formula & case & theory & remark & result \\
\hline
reaction POF$_3$* → PF$_3$* + O* on Ir(111) precovered with 2.9 PF$_3$ per nm² & 1.03 nm² cell & harmonic transition-state theory on rev-vdW-DF2 & this method missed its lab check on clean surfaces' barriers & log10 of the rate constant of the forward reaction in s⁻¹ at 200 °C 12.4; log10 of the rate constant of the forward reaction in s⁻¹ at 300 °C 12.5; log10 of the rate constant of the forward reaction in s⁻¹ at 400 °C 12.6; log10 k$_b$ (s⁻¹ per site, unit coverages) at 300 °C 6.0 \\
the reaction SiHCl3* → SiCl3* + H* on Si-terminated C54-TiSi2(111) precovered with 8.8 Si per nm² & 1.36 nm² cell & harmonic transition-state theory on RPBE//rev-vdW-DF2 & the reactant is unbound in this method, so this means little & log10 of the rate constant of the forward reaction in s⁻¹ at 200 °C 0.4; log10 of the rate constant of the forward reaction in s⁻¹ at 300 °C 2.4; log10 of the rate constant of the forward reaction in s⁻¹ at 400 °C 3.8 \\
the reaction CH3C(CH3)N* → CH3C(CH2)N* + H* on Si-terminated hexagonal MoSi2(10-11) & - & harmonic transition-state theory on rev-vdW-DF2 & this method missed its lab check on barriers & log10 of the rate constant of the forward reaction in s⁻¹ at 200 °C 0.9; log10 of the rate constant of the forward reaction in s⁻¹ at 300 °C 2.9; log10 of the rate constant of the forward reaction in s⁻¹ at 400 °C 4.3; log10 k$_b$ (s⁻¹ per site, unit coverages) at 300 °C 3.9 \\
elementary step CH$_2$CCH$_2$* + * → CH$_2$CCH* + H* on NiSi$_2$(111) with Si termination & - & harmonic transition-state theory on RPBE//rev-vdW-DF2 & - & log10 of the rate constant of the forward reaction in s⁻¹ at 200 °C -2.4; log10 of the rate constant of the forward reaction in s⁻¹ at 300 °C 0.3; log10 of the rate constant of the forward reaction in s⁻¹ at 400 °C 2.3; log10 k$_b$ (s⁻¹ per site, unit coverages) at 300 °C 6.5; base-10 logarithm of the reactive sticking coefficient at 300 °C -8.2 \\
elementary step *CoI → *Co + *I on the Si-terminated (111) surface of CoSi$_2$ & - & harmonic transition-state theory on r2SCAN+rVV10//rev-vdW-DF2 & the same calculation in rev-vdW-DF2 missed its lab check on barriers & log10 of the rate constant of the forward reaction in s⁻¹ at 200 °C 8.8; log10 of the rate constant of the forward reaction in s⁻¹ at 300 °C 9.4; log10 of the rate constant of the forward reaction in s⁻¹ at 400 °C 9.8; log10 k$_b$ (s⁻¹ per site, unit coverages) at 300 °C 6.3 \\
the reaction Mo(PhEt)2* → Mo(PhEt)* + PhEt* on Mo(321) & PhEt: ethylbenzene & harmonic transition-state theory on optB88-vdW//rev-vdW-DF2 & the same calculation in rev-vdW-DF2 missed its lab check on barriers; the barrier may be too low, as DFT didn't follow the whole path & log10 of the rate constant of the forward reaction in s⁻¹ at 200 °C 10.0; log10 of the rate constant of the forward reaction in s⁻¹ at 300 °C 10.6; log10 of the rate constant of the forward reaction in s⁻¹ at 400 °C 10.9; log10 k$_b$ (s⁻¹ per site, unit coverages) at 300 °C 7.7; base-10 logarithm of the reactive sticking coefficient at 300 °C 0.0 \\
CH$_3$C(C)(CH$_2$)NH$_2$* dissociation into CH$_3$C(C)NH$_2$* and CH$_2$* on Co(0001) & - & harmonic transition-state theory on optB88-vdW//rev-vdW-DF2 & the same calculation in rev-vdW-DF2 missed its lab check on barriers & log10 of the rate constant of the forward reaction in s⁻¹ at 200 °C 8.9; log10 of the rate constant of the forward reaction in s⁻¹ at 300 °C 9.6; log10 of the rate constant of the forward reaction in s⁻¹ at 400 °C 10.1; log10 k$_b$ (s⁻¹ per site, unit coverages) at 300 °C 6.8 \\
the reaction CH4* → CH3* + H* on Al-terminated θ-CuAl2(001) precovered with 4.1 CH3 per nm² & 1.46 nm² cell & harmonic transition-state theory on RPBE//rev-vdW-DF2 & the surface itself rearranges & log10 of the rate constant of the forward reaction in s⁻¹ at 200 °C -6.2; log10 of the rate constant of the forward reaction in s⁻¹ at 300 °C -3.3; log10 of the rate constant of the forward reaction in s⁻¹ at 400 °C -1.3; log10 k$_b$ (s⁻¹ per site, unit coverages) at 300 °C 3.1; decadic logarithm of the reactive sticking coefficient at 300 °C in the absence of blocking by the layer -15.6 \\
reaction Ta(N(CH3)2)2* → Ta(N(CH3)2)* + N(CH3)2* on Si-terminated TaSi2(10-12) & - & harmonic transition-state theory on optB88-vdW//rev-vdW-DF2 & the same calculation in rev-vdW-DF2 missed its lab check on barriers & log10 of the rate constant of the forward reaction in s⁻¹ at 200 °C 7.2; log10 of the rate constant of the forward reaction in s⁻¹ at 300 °C 8.3; log10 of the rate constant of the forward reaction in s⁻¹ at 400 °C 9.0; log10 k$_b$ (s⁻¹ per site, unit coverages) at 300 °C 8.3 \\
the reaction AlBr2I* → AlBr2* + I* on Al-terminated Al3Ti(110) & - & harmonic transition-state theory on r2SCAN+rVV10//rev-vdW-DF2 & the same calculation in rev-vdW-DF2 missed its lab check on barriers; no saddle was found on the path & log10 of the rate constant of the forward reaction in s⁻¹ at 200 °C 12.8; log10 of the rate constant of the forward reaction in s⁻¹ at 300 °C 13.0; log10 of the rate constant of the forward reaction in s⁻¹ at 400 °C 13.1; log10 k$_b$ (s⁻¹ per site, unit coverages) at 300 °C 12.4; base-10 logarithm of the reactive sticking coefficient at 300 °C 0.0 \\
the reaction MoI4* + H* → MoI3* + HI* on Si-terminated Mo5Si3(110) & - & harmonic transition-state theory on optB88-vdW//rev-vdW-DF2 & the same calculation in rev-vdW-DF2 missed its lab check on barriers; only an estimate, as no saddle converged & base-10 logarithm of the per-site forward rate constant in s⁻¹ at 200 °C and unit coverages -3.0; base-10 logarithm of the per-site forward rate constant in s⁻¹ at 300 °C and unit coverages -0.3; base-10 logarithm of the per-site forward rate constant in s⁻¹ at 400 °C and unit coverages 1.7; log10 k$_b$ (s⁻¹ per site, unit coverages) at 300 °C -2.0 \\
the reaction CCHCHCCHC* → CCHCHC* + CHC* on Ru(0001) precovered with 9.8 O per nm² & 1.02 nm² cell & harmonic transition-state theory on rev-vdW-DF2 & this method missed its lab check on clean surfaces' barriers; the layer rearranges into a higher form than its reference, and a lower one may exist; the barrier may be too low, as DFT didn't follow the whole path & log10 of the rate constant of the forward reaction in s⁻¹ at 200 °C -2.4; log10 of the rate constant of the forward reaction in s⁻¹ at 300 °C 0.3; log10 of the rate constant of the forward reaction in s⁻¹ at 400 °C 2.3; log10 k$_b$ (s⁻¹ per site, unit coverages) at 300 °C 3.0 \\
the reaction CHCHC* → CHC* + CH* on Rh(111) precovered with 4.0 I per nm² & 1.01 nm² cell & harmonic transition-state theory on optB88-vdW//rev-vdW-DF2 & the same calculation in rev-vdW-DF2 missed its lab check on clean surfaces' barriers & log10 of the rate constant of the forward reaction in s⁻¹ at 200 °C 0.8; log10 of the rate constant of the forward reaction in s⁻¹ at 300 °C 3.0; log10 of the rate constant of the forward reaction in s⁻¹ at 400 °C 4.6; log10 k$_b$ (s⁻¹ per site, unit coverages) at 300 °C 5.3 \\
the reaction Al(CH3CH(CH2)CH3)(CH2CHCH2)* → Al(CH2CHCH2)* + CH3CH(CH2)CH3* on Al/Rh-terminated RhAl(110) & - & harmonic transition-state theory on rev-vdW-DF2 & this method missed its lab check on barriers & log10 of the rate constant of the forward reaction in s⁻¹ at 200 °C 4.2; log10 of the rate constant of the forward reaction in s⁻¹ at 300 °C 5.7; log10 of the rate constant of the forward reaction in s⁻¹ at 400 °C 6.8; log10 k$_b$ (s⁻¹ per site, unit coverages) at 300 °C 9.1 \\
the reaction CH3CH(CH3)NC(CH3)N* → CH3C(CH3)NC(CH3)N* + H* on Al/Ni-terminated NiAl(110) & - & harmonic transition-state theory on r2SCAN+rVV10//rev-vdW-DF2 & the same calculation in rev-vdW-DF2 missed its lab check on barriers & log10 of the rate constant of the forward reaction in s⁻¹ at 200 °C 3.7; log10 of the rate constant of the forward reaction in s⁻¹ at 300 °C 5.2; log10 of the rate constant of the forward reaction in s⁻¹ at 400 °C 6.3; log10 k$_b$ (s⁻¹ per site, unit coverages) at 300 °C 8.6 \\
the reaction CH3CH2CH2CH3* → CH3CH2CH2CH2* + H* on Ni/Si-terminated NiSi(111) & - & harmonic transition-state theory on r2SCAN+rVV10//rev-vdW-DF2 & the same calculation in rev-vdW-DF2 missed its lab check on barriers & log10 of the rate constant of the forward reaction in s⁻¹ at 200 °C 0.4; log10 of the rate constant of the forward reaction in s⁻¹ at 300 °C 2.4; log10 of the rate constant of the forward reaction in s⁻¹ at 400 °C 3.7; log10 k$_b$ (s⁻¹ per site, unit coverages) at 300 °C -6.5; base-10 logarithm of the reactive sticking coefficient at 300 °C -9.5 \\
the reaction CH2CHCHCH* → CHCHCHCH* + H* on N/Ti-terminated TiN(100) & - & harmonic transition-state theory on rev-vdW-DF2 & this method missed its lab check on barriers & log10 of the rate constant of the forward reaction in s⁻¹ at 200 °C -1.3; log10 of the rate constant of the forward reaction in s⁻¹ at 300 °C 1.1; log10 of the rate constant of the forward reaction in s⁻¹ at 400 °C 2.8; log10 k$_b$ (s⁻¹ per site, unit coverages) at 300 °C 9.5 \\
the reaction Ru(CH3C(CH2)C(CH2)CH2)* → Ru* + CH3C(CH2)C(CH2)CH2* on Al-terminated RuAl(100) & - & harmonic transition-state theory on optB88-vdW//rev-vdW-DF2 & the same calculation in rev-vdW-DF2 missed its lab check on barriers; DFT didn't follow the whole path & log10 of the rate constant of the forward reaction in s⁻¹ at 200 °C -1.6; log10 of the rate constant of the forward reaction in s⁻¹ at 300 °C 1.1; log10 of the rate constant of the forward reaction in s⁻¹ at 400 °C 3.0; log10 k$_b$ (s⁻¹ per site, unit coverages) at 300 °C 5.7 \\
elementary step CH$_2$CC* + * → CHCC* + H* on NbSi$_2$(10$\bar{1}$2) with Si termination & - & harmonic transition-state theory on r2SCAN+rVV10//rev-vdW-DF2 & the same calculation in rev-vdW-DF2 missed its lab check on barriers & log10 of the rate constant of the forward reaction in s⁻¹ at 200 °C 4.4; log10 of the rate constant of the forward reaction in s⁻¹ at 300 °C 5.9; log10 of the rate constant of the forward reaction in s⁻¹ at 400 °C 7.0 \\
dissociation of adsorbed CH$_2$CH into adsorbed CH$_2$ and CH on the Si-terminated Mo$_3$Si(110) surface & - & harmonic transition-state theory on r2SCAN+rVV10//rev-vdW-DF2 & the same calculation in rev-vdW-DF2 missed its lab check on barriers & log10 of the rate constant of the forward reaction in s⁻¹ at 200 °C 0.7; log10 of the rate constant of the forward reaction in s⁻¹ at 300 °C 2.9; log10 of the rate constant of the forward reaction in s⁻¹ at 400 °C 4.4; log10 k$_b$ (s⁻¹ per site, unit coverages) at 300 °C 5.6 \\
the reaction CHNH2* → CNH2* + H* on W(110) & - & harmonic transition-state theory on rev-vdW-DF2 & this method missed its lab check on barriers & log10 of the rate constant of the forward reaction in s⁻¹ at 200 °C 10.9; log10 of the rate constant of the forward reaction in s⁻¹ at 300 °C 11.3; log10 of the rate constant of the forward reaction in s⁻¹ at 400 °C 11.6; log10 k$_b$ (s⁻¹ per site, unit coverages) at 300 °C 5.5 \\
reaction Ir(cod)* → Ir(cyclo[CCH2CH2CHCHCH2CH2CH])* + H* on Si-terminated IrSi(011) (axes b < a < c) & cod: 1,5-cyclooctadiene & harmonic transition-state theory on r2SCAN+rVV10//rev-vdW-DF2 & the same calculation in rev-vdW-DF2 missed its lab check on barriers & log10 of the rate constant of the forward reaction in s⁻¹ at 200 °C -0.4; log10 of the rate constant of the forward reaction in s⁻¹ at 300 °C 1.9; log10 of the rate constant of the forward reaction in s⁻¹ at 400 °C 3.5; log10 k$_b$ (s⁻¹ per site, unit coverages) at 300 °C 1.8 \\
the reaction chain-C6* → 2 CCC* on Al/Ir-terminated IrAl(110) & chain-C6: a chain of bare carbon atoms & harmonic transition-state theory on RPBE//rev-vdW-DF2 & - & log10 of the rate constant of the forward reaction in s⁻¹ at 200 °C -7.5; log10 of the rate constant of the forward reaction in s⁻¹ at 300 °C -4.0; log10 of the rate constant of the forward reaction in s⁻¹ at 400 °C -1.6; log10 k$_b$ (s⁻¹ per site, unit coverages) at 300 °C 2.3 \\
decomposition of SiH$_4$* to SiH$_3$* + H* over Co/Si-terminated CoSi(100) in the presence of preadsorbed atomic chlorine (8.5 atoms/nm²) & 1.17 nm² cell & harmonic transition-state theory on optB88-vdW//rev-vdW-DF2 & the same calculation in rev-vdW-DF2 missed its lab check on clean surfaces' barriers; the surface itself rearranges & log10 of the rate constant of the forward reaction in s⁻¹ at 200 °C -0.7; log10 of the rate constant of the forward reaction in s⁻¹ at 300 °C 1.3; log10 of the rate constant of the forward reaction in s⁻¹ at 400 °C 2.6; log10 k$_b$ (s⁻¹ per site, unit coverages) at 300 °C 9.4; decadic logarithm of the reactive sticking coefficient at 300 °C in the absence of blocking by the layer -10.2 \\
surface reaction CH$_3$CH(CH$_3$)NCHCNC(CH$_2$)CH$_3$_ads → CH$_3$CH(CH$_3$)NCHCNC(CH$_2$)CH$_2$_ads + H_ads on single-crystal Ni(111) & - & harmonic transition-state theory on rev-vdW-DF2 & this method missed its lab check on barriers & log10 of the rate constant of the forward reaction in s⁻¹ at 200 °C 8.2; log10 of the rate constant of the forward reaction in s⁻¹ at 300 °C 9.0; log10 of the rate constant of the forward reaction in s⁻¹ at 400 °C 9.5; log10 k$_b$ (s⁻¹ per site, unit coverages) at 300 °C 7.5 \\
the reaction Al(CH3)2Cl2* + TiCl3* → Ti(CH3)Cl3* + Al(CH3)Cl2* on Al-terminated γ-TiAl(110) & - & harmonic transition-state theory on r2SCAN+rVV10//rev-vdW-DF2 & the same calculation in rev-vdW-DF2 missed its lab check on barriers; the energy of spin polarization is rev-vdW-DF2's; the saddle is only one stage's, and another may be higher; DFT didn't follow the whole path; the saddle is mainly another motion than the bond's breaking; the slab's lower magnetic state isn't used & base-10 logarithm of the per-site forward rate constant in s⁻¹ at 200 °C and unit coverages 4.1; base-10 logarithm of the per-site forward rate constant in s⁻¹ at 300 °C and unit coverages 5.3; base-10 logarithm of the per-site forward rate constant in s⁻¹ at 400 °C and unit coverages 6.1 \\
decomposition SiHF$_3$* → SiHF$_2$* + F* over Ni-terminated δ-Ni$_2$Si(100), indexed with b < a < c & - & harmonic transition-state theory on r2SCAN+rVV10//rev-vdW-DF2 & the same calculation in rev-vdW-DF2 missed its lab check on barriers; it probably has a faster way to split & log10 of the rate constant of the forward reaction in s⁻¹ at 200 °C 3.4; log10 of the rate constant of the forward reaction in s⁻¹ at 300 °C 5.1; log10 of the rate constant of the forward reaction in s⁻¹ at 400 °C 6.2; log10 k$_b$ (s⁻¹ per site, unit coverages) at 300 °C 7.5; base-10 logarithm of the reactive sticking coefficient at 300 °C -0.1 \\
the reaction CH3C(C)OH* → CH2C(C)OH* + H* on Cu(111) & - & harmonic transition-state theory on rev-vdW-DF2 & this method missed its lab check on barriers & log10 of the rate constant of the forward reaction in s⁻¹ at 200 °C -3.7; log10 of the rate constant of the forward reaction in s⁻¹ at 300 °C -0.8; log10 of the rate constant of the forward reaction in s⁻¹ at 400 °C 1.2; log10 k$_b$ (s⁻¹ per site, unit coverages) at 300 °C 7.5 \\